MoW2O9 (Cmmm)
functional: DFT-PBEsol
remark: doubtful: the gap is so narrow that the bands may be inverted
hole mass (harmonic mean over directions): 1.879 m_e

Ti2InC MAX phase
functional: DFT (r2SCAN)
density of states within about 0.4 eV of the Fermi level: 0.340 states/eV per atom

P-AuBr
functional: DFT (LDA)
hole mass (harmonic mean over directions): 0.931 m_e

monoclinic ScVAs2Br2 (Pm), two-dimensional crystal, 1 layer
functional: rev-vdW-DF2
remark: doubtful
electron affinity: 4.64 eV

trigonal tungsten molybdenum nitride (WMoN2) (P3m1), neutral N vacancy (next to 1 Mo and 3 W), 36-atom cell
functional: DFT-PBEsol
density of states within about 0.4 eV of the Fermi level: 0.664 states/eV per atom

S phase (MgCuAl2), Cd-for-Al substitution, 1 in 16
functional: DFT (r2SCAN)
density of states within about 0.4 eV of the Fermi level: 0.263 states/eV per atom

cubic Sr-Ca-Cd compound SrCaCd2 (Fm-3m)
functional: revPBE
formation energy: -0.32 eV/atom

hexagonal Ti4AlC2Sb (P-6m2), Sn-for-Al substitution, 1 in 4
functional: DFT-PBEsol
lattice constant a: 3.126 Å
lattice constant c: 13.43 Å
mean distance from the doped site to its 12 nearest neighbours: 3.014 Å
change in volume per atom: 0.691 %

MnTe2, (001) film, about 8 Å thick, with Sn for the outermost Mn
functional: DFT (LDA)
work function: 5.30 eV

MgHgZnS3 (P3m1), (11-20) surface, 4.0 Å film
functional: revPBE
electron affinity: 3.29 eV

NiZnAs2Te2 (Pmn21), (100) surface, 6.5 Å film
functional: DFT-PBEsol
surface energy: 0.43 J/m2

WTe2, sheet
functional: HSE06@PBE
calculated band gap: 1.63 eV

Si2Ge2H, two-dimensional crystal, with Cl for the outermost H
functional: GLLB-SC
calculated band gap: 0.91 eV

Ca4Zr4S11O (P1)
functional: SevenNet-l3i5 (machine-learned potential)
volume: 21.8 Å³/atom

HfO2 (Pca21), (100) surface, 7.9 Å film
functional: PW91
remark: doubtful: the cells may differ in a second way, such as a distortion that only some of them made, so their differences needn't come from the stated change
surface energy: 1.29 J/m2

monoclinic hafnium titanium telluride (Hf3TiTe8) (P2/m)
functional: DFT-PBE
remark: doubtful: the average over energy may be far from the value at the Fermi level itself, and can even change the other way
density of states within about 0.4 eV of the Fermi level: 0.338 states/eV per atom